InGaTe2 in I4/mcm, -1.5% uniaxial strain along [100] by DFT-LDA → strain energy per atom 0.816 meV per atom, axial stress under uniaxial loading (tensile positive) -0.626 GPa